{"compound": "ScHf3Zr4N8", "space_group": "R-3m, no. 166", "method": "r²SCAN", "quadrupole coupling size (Hf) [MHz]": 171, "highest NQR line (Hf) [MHz]": 35.8}
{"compound": "Ni2AuAl", "space_group": "P4/mmm", "method": "r²SCAN", "quadrupole coupling size (Al) [MHz]": 2.11, "highest NQR line (Al) [MHz]": 0.632}
{"compound": "Zn2InTeO6", "space_group": "C2/c, no. 15", "method": "r²SCAN", "quadrupole coupling size (In) [MHz]": 147, "highest NQR line (In) [MHz]": 24.5, "field gradient Vzz (Te) [×10²¹ V/m²]": 2.74, "field gradient's asymmetry (Te)": 0.58}
{"compound": "KCaAsCl6", "space_group": "P312, no. 149", "method": "r2SCAN+rVV10", "quadrupole coupling size (Ca) [MHz]": 0.944, "highest NQR line (Ca) [MHz]": 0.202, "field gradient Vzz (As) [×10²¹ V/m²]": -0.075, "field gradient's asymmetry (As)": 0.00, "quadrupole coupling size (As) [MHz]": 0.567, "highest NQR line (As) [MHz]": 0.284}
{"compound": "HfNb2Al2", "space_group": "P4/mbm, no. 127", "method": "r²SCAN", "quadrupole coupling size (Nb) [MHz]": 52.2, "highest NQR line (Nb) [MHz]": 8.66, "field gradient Vzz (Al) [×10²¹ V/m²]": 0.82, "field gradient's asymmetry (Al)": 0.14, "quadrupole coupling size (Al) [MHz]": 2.91, "highest NQR line (Al) [MHz]": 0.871}
{"compound": "CsBa2SnS4Cl", "space_group": "I4/mcm, no. 140", "method": "r2SCAN+rVV10", "quadrupole coupling size (Ba) [MHz]": 8.24, "highest NQR line (Ba) [MHz]": 4.41, "field gradient Vzz (Sn) [×10²¹ V/m²]": -5.81, "field gradient's asymmetry (Sn)": 0.00, "field gradient Vzz (S) [×10²¹ V/m²]": 13.3, "field gradient's asymmetry (S)": 0.08}
{"compound": "Lu2Au2In", "space_group": "P4/mbm, no. 127", "method": "r²SCAN", "quadrupole coupling size (In) [MHz]": 134, "highest NQR line (In) [MHz]": 22.4}
{"compound": "Hf2NbFe8Al", "space_group": "R3m", "method": "r²SCAN", "quadrupole coupling size (Al) [MHz]": 0.884, "highest NQR line (Al) [MHz]": 0.265}